reaction 7 Al(CH3CH(CH2)CH3)3(g) + 2 Ni(acac)2(g) → Ni2Al3(s) + 4 Al(CH3CH(CH2)CH3)2(acac)(g) + 13 CH3C(CH2)CH3(g) + 13/2 H2(g), acac: acetylacetonate
functional: r2SCAN+rVV10//rev-vdW-DF2
remark: this method missed its lab check, putting depositions too far uphill
electronic energy of reaction: -2.16 eV
Gibbs free energy of reaction at 200 °C and 1 bar partial pressure of each gas: -13.84 eV
Gibbs free energy of reaction at 300 °C and 1 bar partial pressure of each gas: -15.90 eV
Gibbs free energy of reaction at 400 °C and 1 bar partial pressure of each gas: -17.97 eV

H loss from SiH3N(CH3)2* to give SiH2N(CH3)2* and H* on the Si-terminated (10-12) facet of TaSi2 already carrying 17.7 Ta adatoms per nm², in-plane cell area 1.53 nm²
functional: optB88-vdW//rev-vdW-DF2
remark: the same calculation in rev-vdW-DF2 missed its lab check on clean surfaces' barriers; the layer has a lower arrangement that the search missed
TS energy vs. gas-phase reactant: -3.32 eV

RhSi (space group No. 62), vacancy-assisted Pd migration, Si sublattice, paired with V_Si, lattice parameters b < a < c
functional: r2SCAN
remark: not checked against measurements
solute–vacancy binding energy (positive = attractive): 0.46 eV

HBr on Ge(110) whose top Ge atoms each carry one H, molecular adsorbate, areal density 0.74 nm⁻²
functional: RPBE-D3//r2SCAN+rVV10
remark: not checked against measurements
E_ad (negative values indicate attraction to the surface): -0.18 eV

GaN(0001) with three NH2 and one NH3 per four top-layer Ga atoms, one on each, etch step *Ga + *NH2 + HCl(g) → *Ga-Cl + NH3(g) (HCl turning NH2 into NH3), surface area of 1.05 nm² per cell
functional: HSE06-D3(BJ)//r2SCAN+rVV10
remark: not checked against measurements; the polar slab has an unscreened field
most favorable ΔE_r among the sites examined, with reactants and products both at infinite separation: -1.39 eV
reaction energy from the separated reactants to the adsorbed products, before desorption: -0.82 eV

monoclinic O2Zr, vacancy–Nb defect pair (V_O–Nb_Zr), charge +2, spin 1/2, on the O site with 3 Zr at a mean 2.09 Å, about C1 symmetry, nucleus: O with 1 Nb at 1.93 Å and 2 Zr at 2.18 to 2.24 Å, 1.93 Å from the atom with the most spin
functional: HSE06
¹⁷O hyperfine coupling (A_xx + A_yy + A_zz)/3: 3.25 MHz
anisotropic ¹⁷O hyperfine coupling constant b (A∥ = a + 2b): -3.14 MHz
local spin population from Voronoi analysis: 0.017 electrons
s-projected spin magnetization within the atom's PAW sphere: -0.001 electrons
p-projected spin magnetization within the atom's PAW sphere: -0.007 electrons

amorphous In-Zn mixed oxide with a molar In-to-Zn ratio of 2:1, O atom (of a hydroxyl; neighbours In at 2.23 Å (which has 5 O), In at 2.25 Å (5 O), In at 2.29 Å (6 O); H at 0.993 Å; 0.99 Å from the defect) at interstitial H (charge +1; as a hydroxyl; nearest metals Zn at 2.3 Å, In at 2.6 Å, In at 2.7 Å, In at 2.8 Å and In at 3.0 Å)
functional: HSE06 on r2SCAN geometries
remark: such values missed their lab check; a learned potential made the glass
NQCC C_Q for ¹⁷O: -4.82 MHz
electric field gradient asymmetry parameter: 0.28

a Ga vacancy with added H near the interface of Al2SiO5 on GaN(0001), 3.5 Å into the GaN from interface 1, the Ga face, (0001), of GaN against Al2SiO5
functional: TASK
remark: one site in one model; the defect moves or rebonds away from this site; includes a wider rearrangement of the stack; the same calculation in HSE06 missed its lab check
E_t − E_v (+2/-1), GaN: 0.92 eV

amorphous Ga-Zn mixed oxide with a molar Ga-to-Zn ratio of 1:1, O atom (bonded to 1 Ga and 2 Zn; 2.82 Å from the defect) at interstitial H (charge -1; as H on metal; nearest metals Zn at 1.6 Å, Zn at 2.2 Å, Zn at 2.4 Å, Zn at 2.8 Å and Ga at 2.8 Å)
functional: LAK on r2SCAN geometries
remark: such values missed their lab check; a learned potential made the glass; usually not the lowest form at this charge; includes a lasting rearrangement of the glass
NQCC C_Q for ¹⁷O: 4.27 MHz

As dangling bond (back-bonded to two Ga and one Al) near the Al2O3/As-terminated GaAs(001) interface, 1.0 Å into the GaAs from interface 2, the lower As-terminated (001) face of GaAs against Al2O3, total charge 0, reaction: As-H → bare As + H on a nearby anion
functional: RPBE
remark: one path at one site in one model; not checked against measurements
energy of the initial state relative to the neutral passivated site alone: 0.07 eV
energy of the transition state relative to the neutral passivated site alone: 1.69 eV
energy of the final state relative to the neutral passivated site alone: 1.29 eV

N2OSi2 (space group No. 36), Sc incorporated on the Si sublattice, charge -1, atom: Si with 1 O at 1.59 Å and 3 N at 1.73 Å, 3.2 Å from the defect
functional: r2SCAN ΔSCF
remark: such values missed their lab check; the frozen core may make Si's shifts 10 to 20% too large
Si 2p binding energy shift with respect to the pristine bulk: -1.13 eV
Si 2p BE shift due to initial-state effects, relative to the perfect lattice: -1.08 eV
core-hole screening component of the silicon 2p XPS chemical shift vs. the defect-free crystal: -0.05 eV

H diffusion along the coincidence interface of Ru(0001) with N-terminated wurtzite AlN(000-1), lattices matched 4:3 by surface cells, in-plane rotation 30°, AlN lattice strained to fit by 0.5% and 0.5%
functional: RPBE
remark: the same calculation in r2SCAN missed its lab check; an idealized interface
substitutional H energy relative to the most stable H site there: 0.51 eV
relative stability of the H interstitial (energy above the lowest-energy H state there): 0.00 eV

amorphous In-Ga oxide (In:Ga = 3:1), O atom (bonded to 4 In; 3.80 Å from the defect) at an O vacancy holding one H (charge -1; as H on metal; the missing O was bonded to 4 In; nearest metals In at 1.7 Å, In at 2.3 Å, In at 2.4 Å, In at 2.7 Å and In at 3.2 Å)
functional: LAK on r2SCAN geometries
remark: such values missed their lab check; a learned potential made the glass; it may ionize in a larger cell; metals trap two of the electrons, and in HSE06 such forms are almost never as stable as charge +1; the sign means little, as η is near 1
NQCC C_Q for ¹⁷O: -2.41 MHz

TiSi2(131) surface step HCHO(ad) → CH2(ad) + O(ad) (Strukturbericht C54, Si/Ti-terminated, cell edges a < b < c)
functional: rev-vdW-DF2
remark: this method missed its lab check
activation energy (E_a) relative to the adsorbed reactant state: 0.77 eV
TS energy vs. gas-phase reactant: -1.54 eV

reaction of Zr(CH3O)2Cl2 with CH3OH to form Zr(CH3O)3Cl and HCl in the gas phase
functional: transition-state theory with Eckart tunneling on CCSD(T)//ωB97X-D3(BJ)
remark: the same calculation in ωB97M-V missed its lab check on rates; its basis overbinds saddles with such heavy atoms, so the barrier is probably too low
common logarithm of the high-pressure limiting rate coefficient in cm³ molecule⁻¹ s⁻¹ at 100 °C: -16.1
common logarithm of the high-pressure limiting rate coefficient in cm³ molecule⁻¹ s⁻¹ at 200 °C: -15.8
common logarithm of the high-pressure limiting rate coefficient in cm³ molecule⁻¹ s⁻¹ at 300 °C: -15.5
common logarithm of the high-pressure limiting rate coefficient in cm³ molecule⁻¹ s⁻¹ at 400 °C: -15.4

the reaction SiH2Cl2* → SiHCl2* + H* on Si-terminated IrSi(011) (axes b < a < c) precovered with 4.4 PF3 per nm², 1.57 nm² cell
functional: optB88-vdW//rev-vdW-DF2
remark: not checked against measurements
reaction energy with each species adsorbed separately: 0.05 eV

the reaction SiH3CH3* → CH3* + SiH3* on Si-terminated tetragonal MoSi2(112) precovered with 8.1 Cl per nm², 1.24 nm² cell
functional: harmonic transition-state theory on RPBE//rev-vdW-DF2
remark: the surface itself rearranges; the layer has a lower arrangement that the search missed; the layer rearranges into a higher form than its reference, and a lower one may exist; may include a further rebuilding of the surface; the reactant is unbound in this method, so this means little
log10(k_1/s⁻¹), forward step, T = 200 °C: -25.3
log10(k_1/s⁻¹), forward step, T = 300 °C: -18.9
log10(k_1/s⁻¹), forward step, T = 400 °C: -14.5

amorphous GeSe2, one H2O molecule, at one cell's lowest site, centred 2.98 Å from the nearest atom of the undisturbed glass, closest contact H to Se 2.59 Å
functional: r2SCAN+rVV10
remark: not checked against measurements; a learned potential made the glass
gas insertion energy E_ins (w.r.t. the free gas, negative for binding): -0.51 eV
zero-point energy (ZPE) contribution to the energy of solution: 0.06 eV

MgO (space group No. 225), Cr incorporated on the Mg sublattice, total spin moment of 2 μB in the +2 charge state and 3 μB in the +1 charge state
functional: r2SCAN
remark: from an extrapolated curve; such values missed their lab check
Franck–Condon shift d_FC in charge state +2, from the geometry of charge state +1: 1.05 eV
Huang-Rhys parameter for charge state +2, from the relaxed geometry of charge state +1: 14

4H-SiC(0001) slab whose top-layer Si atoms are each capped with a single H, etch step (*C)3Si• + CCl4(g) → (*C)3SiCl + CCl3(g) (the dangling bond taking Cl from CCl4), simulation cell of 0.98 nm²
functional: r2SCAN+rVV10
remark: on the hexagonally stacked one of this polytype's two terraces
vibrational zero-point energy of the separated products relative to that of the separated reactants: 0.00 eV

α-cristobalite SiO2(101) with 4.9 OCH3 per nm², recoil ejection of O from the surface, kick along the outward normal to the O atom, which has 2 O-Si bonds to the surface and lies 3.31 Å below the highest atom, 1.63 nm² cell at 0 K
functional: r2SCAN molecular dynamics
remark: not checked against measurements
minimum recoil energy for ejection: 11.7 eV
threshold recoil energy divided by the unrelaxed removal energy: 1.23

amorphous In-Ga oxide (In:Ga = 1:5), O atom (bonded to 3 Ga; to 2 Ga without the defect; 2.45 Å from the defect) at interstitial H (charge -1; as H on metal; nearest metals Ga at 1.6 Å, Ga at 2.3 Å, Ga at 2.4 Å, Ga at 2.9 Å and In at 3.2 Å)
functional: HSE06 on r2SCAN geometries
remark: such values missed their lab check; a learned potential made the glass; usually not the lowest form at this charge
NQCC C_Q for ¹⁷O: 6.24 MHz

amorphous In-Ga oxide (In:Ga = 2:1), Ga atom (bonded to 4 O at 1.83 to 1.86 Å), defect-free, quenched sample 7
functional: HSE06 on r2SCAN geometries
remark: such values missed their lab check; a learned potential made the glass
nuclear quadrupole coupling constant C_Q of ⁷¹Ga: -21.0 MHz

amorphous In-Ga-Zn oxide (In:Ga:Zn = 2:1:1), O atom (bonded to 1 In, 1 Ga and 1 Zn; 3.74 Å from the defect) at an O vacancy holding one H (charge -1; as H on metal; the missing O was bonded to 1 In, 1 Ga and 1 Zn; nearest metals Ga at 1.5 Å, In at 1.8 Å, Zn at 2.1 Å, In at 3.6 Å and In at 3.6 Å)
functional: r2SCAN
remark: such values missed their lab check; a learned potential made the glass; it may ionize in a larger cell; metals trap two of the electrons, and in HSE06 such forms are almost never as stable as charge +1
NQCC C_Q for ¹⁷O: 4.26 MHz
electric field gradient asymmetry parameter: 0.44

perovskite-type BaTiO3 in which magnesium replaces 1 of the titanium atoms and lanthanum replaces 2 of the barium atoms in 8 formula units, most favorable arrangement found, cell and ions relaxed, space group Cm (No. 8), referred to pseudo-cubic axes a ≤ b ≤ c
functional: PBEsol on r2SCAN+rVV10 geometries
remark: this method missed its lab check
a-axis high-frequency permittivity ε_∞: 6.02
ε_∞ along b: 5.81
cc component of the high-frequency dielectric tensor ε_∞: 5.81

hydroxylated monoclinic HfO2(-111), with 2.3 terminal OH and 2.3 bridging OH per nm², C atom (bonded to 3 H and C; 1.9 Å above the adsorbate-free surface's top heavy atom; one of 7 alike) of intact adsorbed Hf(NEt2)4, coverage 0.57 per nm²
functional: HSE06 ΔSCF on r2SCAN+rVV10 geometries
remark: its lab check passed, but had no case like this; at best metastable, as a reacted form is lower
BE(C 1s) relative to E_vac of the surface prior to adsorption (single-line experimental calibration): 289.22 eV

bare Ni(111), ordered monolayer of the amine C10H6F17N (R-NH2 → RNH2*, R = 1H,1H,2H,2H-perfluorodecyl), 3.21 molecules per nm², 1 per cell
functional: rev-vdW-DF2
remark: not checked against measurements; uncertain by about 0.2 μB
change in slab spin moment due to the molecular overlayer (ferromagnetic state): -0.2 μB per molecule

CuAu-I ordered In0.5Ga0.5As (space group No. 115), vacancy–Zn defect pair (V_As–Zn_Ga), ordered alloy, lowest-energy configuration for each charge state
functional: HSE06
remark: not checked against measurements
lowest eigenvalue of the elastic dipole tensor in charge state 0 (positive for lattice expansion): -11.8 eV
P_2 (q = 0), elastic dipole tensor eigenvalue with P_1 ≤ P_2 ≤ P_3 (positive for expansion): -2.9 eV
largest principal value of the elastic dipole tensor in charge state 0 (positive for lattice expansion): 1.5 eV

Ti substituting for Al at the coincidence interface of Al-terminated θ-CuAl2(001) with two sheets of graphene, one solute atom per 1.08 nm², matched at 3:20 surface cells, rotated by 15°, graphene strained by 3.5% and -0.4%
functional: rev-vdW-DF2
remark: the same calculation in r2SCAN missed its lab check; an idealized interface, with no sites tried inside the graphene
solute-induced change in the work of separation per solute atom in the Rice-Wang model, solute on the CuAl2 side after fracture (negative = embrittling): -0.02 eV

gaseous TeHBr, name: bromohydridotellurium
functional: binary-encounter-Bethe (BEB) theory on G0W0 levels//ωB97X-D3(BJ)
remark: not checked against measurements
total electron impact ionisation cross-section at 10 eV: 0.408 Å²
total electron impact ionisation cross-section at 12 eV: 1.22 Å²
total electron impact ionisation cross-section at 15 eV: 3.18 Å²
total electron impact ionisation cross-section at 20 eV: 5.81 Å²
total electron impact ionisation cross-section at 30 eV: 8.81 Å²
total electron impact ionisation cross-section at 50 eV: 10.4 Å²

Co (space group No. 194), biaxial tension, ε_xx = ε_yy, σ_zz = 0, z ⊥ (0001)
functional: PBEsol
perpendicular strain ε_⊥ at an in-plane biaxial strain of 0.8%: -0.4 %
perpendicular strain ε_⊥ at an in-plane biaxial strain of 2%: -1.1 %
perpendicular strain ε_⊥ at an in-plane biaxial strain of 4%: -2.2 %
perpendicular strain ε_⊥ at an in-plane biaxial strain of 6%: -3.3 %
perpendicular strain ε_⊥ at an in-plane biaxial strain of 8%: -4.6 %
perpendicular strain ε_⊥ at an in-plane biaxial strain of 10%: -6.1 %

gaseous MoMeF2, name: difluoro(methyl)molybdenum
functional: binary-encounter-Bethe (BEB) theory on G0W0 levels//ωB97X-D3(BJ)
remark: not checked against measurements
total electron impact ionisation cross-section at 70 eV: 10.5 Å²
total electron impact ionisation cross-section at 100 eV: 10.7 Å²
total electron impact ionisation cross-section at 200 eV: 9.05 Å²
total electron impact ionisation cross-section at 500 eV: 5.62 Å²
total electron impact ionisation cross-section at 1000 eV: 3.49 Å²